DFT results

| Crystal | Symmetry | Functional | E_f [eV atom⁻¹] |
|---|---|---|---|
| Ga2Al5P4Bi3 | R3m | r2SCAN+SOC | -0.25 |